Calculated properties

When a near-interface O interstitial at SiO2 on GaN(1-100) (0.5 Å inside a-SiO2 from interface 1, Si coordination number 2 (q = 0) and 2 (q = -2)) is calculated with DFT (r2SCAN) (remark: one site in one model; one charge is only metastable; the defect moves or rebonds away from this site; the same calculation in HSE06 missed its lab check), the trap energy ET − EV for the 0/-1 transition, with respect to the GaN valence band is 2.50 eV.
When TaI5* → TaI4* + I* on Si-terminated TaSi2(10-12) with 11.8 Si/nm² preadsorbed (surface cell area 1.53 nm²) is calculated with harmonic transition-state theory on r2SCAN+rVV10//rev-vdW-DF2 (remark: the same calculation in rev-vdW-DF2 missed its lab check on clean surfaces' barriers; the saddle has no imaginary mode on a rigid slab; may be too fast, as any rise to the separated fragments isn't counted), the log10 of the fraction of gas-phase collisions with the surface that lead to reaction at 300 °C is 0.0.
When gaseous PH2(SMe) (name: (methanethiolato)phosphine) is calculated with G0W0@ωB97X-D3(BJ)//ωB97X-D3(BJ), the EB of occupied level 7 (numbered from the HOMO, degenerate levels grouped) is 19.2 eV.
When Ru-site Cr at the (111) ISF in Ru [Fm-3m] is calculated with DFT (r2SCAN), the chromium Bader net charge at the nearest site to the fault plane is 0.85 e, the distance between chromium and its closest atom, for Cr on the site nearest the fault plane is 2.591 angstrom, the Q_Bader(Cr), far from the fault is 0.87 e, the shortest interatomic distance to Cr at a site far from the fault is 2.678 angstrom and the relaxation volume at a bulk-like site far from the fault plane is -0.5 Å3.
When the tungsten-vacancy pair (W(In)–V(In)) in ZnGaInO4 [P2/m] (Ga and Zn ordered in rows, charge -1, spin 1/2, on the In site with 6 O at a mean 2.19 Å and the In site with 6 O at a mean 2.19 Å, about C1 symmetry, nucleus: Zn with 4 O at 1.96 to 2.03 Å, 3.58 Å from the atom with the most spin) is calculated with DD-PBE0 on HSE06 geometries (remark: sensitive to the k-mesh; the isotropic part lacks core polarization), the ⁶⁷Zn Fermi contact parameter a is 5.07 MHz and the axial component (A∥ − A_iso)/2 of the ⁶⁷Zn hyperfine tensor is 0.30 MHz.
When the etch step CF4(g) → CF3 (near the surface, with no covalent bond to it) + F (on 1 Ga) (CF4 breaking its C-F bond) on clean GaP(110) (1.25 nm² surface cell) is calculated with HSE06-D3(BJ)//r2SCAN+rVV10 (remark: not checked against measurements; its electronic state is in doubt), the reaction energy with the separated reactants as the zero of energy is 1.89 eV.
When the gas-phase dissociation NbEtF4 → NbF4 + C2H5 is calculated with CCSD(T)//ωB97X-D3(BJ) (remark: not checked against measurements), the bond dissociation energy at 0 K is 2.28 eV.
When the band of the bend of CH bonded to two C and two W (mixed with the bend of CH bonded to two C and W; the 5th highest in wavenumber of 5 such; one mode per cell) at the reacting site after the step RuCp2 → Ru(C5H5)* + C5H5* on clean W(110) surface (cell area 1.1 nm²) is calculated with r2SCAN+rVV10 (remark: such values missed their lab check in r2SCAN+rVV10; the product may have lower forms), the vibrational frequency in the harmonic approximation is 742 1/cm.
When In-site Ge at a perfect 60° dislocation with In core in InP [F-43m] (Burgers vector 1/2⟨110⟩, line along ⟨110⟩, glide plane (111), core structure: glide set, with a 5/7 ring and a single period, one defect per 16.7 Å of line) is calculated with DFT (r2SCAN) (remark: this method missed its lab check in Si; includes the potential of a charged line, which depends on the cell), the dislocation binding energy of the defect with charge +1, positive if attractive is 0.50 eV.
When t-HfO2:Y (P42/nmc) with 12.5% Y on the cation sublattice and 3.12% charge-compensating V_O on the O sublattice (coherent with the (111) plane of the polar phase at -2% biaxial strain, in its own most stable orientation, one SQS supercell (Hf28Y4O62)) is calculated with DFT (r2SCAN) (remark: the same calculation in r2SCAN+rVV10 missed its lab check; the tetragonal cell is distorted, and is tetragonal only on average), the one third of the trace of the static dielectric tensor at fixed strain is 32.6, the clamped static out-of-plane κ for a fourfold axis about 55° to the film normal is 42.2, the ε_min^S (static, smallest principal value) is 24.6, the intermediate principal clamped static permittivity ε^S is 28.8 and the largest principal static relative permittivity ε^S is 44.4.
We ran rev-vdW-DF2 with spin-orbit coupling on AbC AcB-stacked ZrSSe on ZrS2, with ZrSSe ordered S-Zr-Se from the bottom (stacking written from the bottom layer up, anion sites capitalized, lattice mismatch fully accommodated by strain) (remark: not checked against measurements) and found that its valence band edge Ev at the zone centre relative to the vacuum above the top surface is -5.829 eV, its share of the VBM partial charge density in layer 1 from the bottom is 0.00 %, its share of the VBM partial charge density in layer 2 from the bottom is 100 %, its CBM energy at the M point referenced to the top-surface vacuum level is -5.440 eV, its proportion of the conduction-band-edge state localised in layer 1 from the bottom is 87 % and its proportion of the conduction-band-edge state localised in layer 2 from the bottom is 13 %.
When the band of the torsion of OH bonded to Hf (mixed with the motion of the slab's own bonds; one mode per cell) at the reacting site before the step O-H* + Si(nPr)Cl3 → O-Si(nPr)Cl2* + HCl on hydroxylated (-111) surface of monoclinic HfO2 with 2.3 terminal OH/nm² and 2.3 bridging OH/nm² (cell area 1.3 nm²) is calculated with rev-vdW-DF2 (remark: such values missed their lab check in r2SCAN+rVV10; less sure, as it couples to atoms that were held), the vibrational frequency in the harmonic approximation is 544 1/cm.